## bare Ru(0001), reaction HfCl4 → HfCl3* + Cl* at a full inhibitor layer of N,N-dimethylaniline (bound by PhNMe2 → C8H10N* + ½ H2; 1.9 per nm²), 1.57 nm² cell
r2SCAN+rVV10 results
remark: the inhibitors move aside, over an unknown barrier
Bader charge of the reacting Hf atom at the transition state: 2.10 e
Bader charge of the reacting Cl atom at the transition state: -0.57 e

## amorphous HfO2 with 6.7 OH per nm², reaction O-H* + Hf(OtBu)4 → O-Hf(OtBu)3* + tBuOH (Hf(OtBu)4 = tetrakis(tert-butoxo)hafnium), 2.39 nm² cell
r2SCAN+rVV10 results
remark: one patch of a glass that a learned potential made
Bader charge of the reacting Hf atom at the transition state: 2.71 e